DFT results

## Pb2ZnHgTe4 in P2/m, at 1.5 GPa
r2SCAN results
longest center-to-vertex distance in the Hg coordination polyhedron: 3.045 angstrom
volume change: -2.923 %

## HgCs₂Se₂ in C2/m, biaxially strained by +2.4% in the (001) plane
PBEsol results
longest center-to-vertex distance in the Hg coordination polyhedron: 2.437 angstrom
ε_⊥ (normal to the (001) plane): -1.605 %

## Ga₆Hg₂CdHf₃ in C2/m, under 12 GPa
r2SCAN results
longest center-to-vertex distance in the Hg coordination polyhedron: 2.927 angstrom
volume change: -8.534 %

## CdHgSeTe in Pmm2, +2% biaxial strain in the (010) plane
r2SCAN results
longest center-to-vertex distance in the Hg coordination polyhedron: 2.833 angstrom
ε_⊥ (normal to the (010) plane): -1.803 %

## HgN3 in P21/c, at 1.5 GPa
HSE06+D3 results
longest center-to-vertex distance in the Hg coordination polyhedron: 2.173 angstrom
volume change: -6.751 %

## HgMnF₂ in C2/m, biaxially strained by +1% in the (001) plane
PBEsol results
longest center-to-vertex distance in the Hg coordination polyhedron: 3.546 angstrom
ε_⊥ (normal to the (001) plane): -1.502 %

## SrMg2Hg6 in Immm, +1.2% biaxial strain in the (001) plane
r2SCAN results
longest center-to-vertex distance in the Hg coordination polyhedron: 3.919 angstrom
ε_⊥ (normal to the (001) plane): -0.941 %

## HgSr₂AsSb in Cmc2₁
HSE06 results
longest center-to-vertex distance in the Hg coordination polyhedron: 3.006 angstrom

## orthorhombic HgO, biaxially strained by -0.8% in the (010) plane
HSE06+D3 results
longest center-to-vertex distance in the Hg coordination polyhedron: 2.031 angstrom
ε_⊥ (normal to the (010) plane): 0.901 %

## Hg₂CdMgSe₄ in P-1, biaxially strained by +2.4% in the (010) plane
r2SCAN results
longest center-to-vertex distance in the Hg coordination polyhedron: 2.499 angstrom
ε_⊥ (normal to the (010) plane): -1.772 %

## Hg₃ZnBeTe₅ in Pm, biaxially strained by -3% in the (001) plane
HSE06 results
longest center-to-vertex distance in the Hg coordination polyhedron: 2.800 angstrom
ε_⊥ (normal to the (001) plane): 2.096 %

## SnHgCu₂STe₃ in Cm, +2% axial strain in the [010] direction
r2SCAN results
longest center-to-vertex distance in the Hg coordination polyhedron: 2.842 angstrom
average transverse strain: -0.608 %

## Zn3CdHgSeTe4 in Pm, +3% uniaxial strain along [010]
r2SCAN results
longest center-to-vertex distance in the Hg coordination polyhedron: 2.816 angstrom
average transverse strain: -0.943 %

## ZnHgSeTe in Pmn2₁, +0.5% axial strain in the [100] direction
r2SCAN results
longest center-to-vertex distance in the Hg coordination polyhedron: 2.815 angstrom
average transverse strain: -0.160 %

## SnHgS in Cmcm, under 1 GPa
r²SCAN+rVV10 results
longest center-to-vertex distance in the Hg coordination polyhedron: 2.916 angstrom
volume change: -3.540 %

## Hg₄Au₃AgS₄ in P-1, biaxially strained by +1.5% in the (100) plane
HSE06 results
longest center-to-vertex distance in the Hg coordination polyhedron: 2.624 angstrom
ε_⊥ (normal to the (100) plane): -0.971 %

## C₁₄H₈Hg₂I₄S₆ in P-1, biaxially strained by +1.5% in the (001) plane
HSE06+D3 results
longest center-to-vertex distance in the Hg coordination polyhedron: 2.861 angstrom
ε_⊥ (normal to the (001) plane): -1.608 %

## BiHg₃I₃ in Pm, -3% axial strain in the [010] direction
r2SCAN results
longest center-to-vertex distance in the Hg coordination polyhedron: 3.212 angstrom
average transverse strain: 1.307 %

## ordered Mg₀.₅Hg₀.₅S in Cm, biaxially strained by +2% in the (001) plane
HSE06 results
longest center-to-vertex distance in the Hg coordination polyhedron: 2.583 angstrom
ε_⊥ (normal to the (001) plane): -2.552 %

## GaHgCl₄ in P-1, +1.2% axial strain in the [100] direction
HSE06+D3 results
longest center-to-vertex distance in the Hg coordination polyhedron: 2.573 angstrom
average transverse strain: -0.278 %

## Cd4ZnHgSe5Te in Cm, -3% uniaxial strain along [001]
HSE06 results
longest center-to-vertex distance in the Hg coordination polyhedron: 2.770 angstrom
average transverse strain: 1.105 %

## MgHgTe2 in Pmn21, -1.5% uniaxial strain along [010]
HSE06 results
longest center-to-vertex distance in the Hg coordination polyhedron: 2.846 angstrom
average transverse strain: 0.477 %

## Bi₅PbHg₂ in Cm, biaxially strained by +0.8% in the (010) plane
PBEsol results
longest center-to-vertex distance in the Hg coordination polyhedron: 3.907 angstrom
ε_⊥ (normal to the (010) plane): -1.132 %

## ordered Cd₀.₅Hg₀.₅S in Pna2₁, biaxially strained by +1.5% in the (001) plane
HSE06 results
longest center-to-vertex distance in the Hg coordination polyhedron: 2.583 angstrom
ε_⊥ (normal to the (001) plane): -1.300 %

## HgAgKS₂ in C2/m, biaxially strained by +3% in the (010) plane
HSE06 results
longest center-to-vertex distance in the Hg coordination polyhedron: 2.554 angstrom
ε_⊥ (normal to the (010) plane): -1.354 %

## Hg₃Cd₂S₂Te₃ in Imm2, under 1.5 GPa
r2SCAN results
longest center-to-vertex distance in the Hg coordination polyhedron: 3.124 angstrom
volume change: -2.756 %